First-principles data

Crystal	Space group	Functional	Result
Zr5CSb3	P63/mcm	r2SCAN	plasma frequency ωp 2.11 eV; Fermi velocity vF (rms) 2.22 ×10⁵ m/s; ρ0λ product 27.2 ×10⁻¹⁶ Ω m²; lowest plasma frequency ωp 1.77 eV; largest principal value of ωp 2.67 eV; resistivity–mean free path product along the best axis 18.3 ×10⁻¹⁶ Ω m²
Rb2TiI4Cl2	C2/m	r2SCAN+rVV10	valence-band separation Ev1 − Ev2 0.00 eV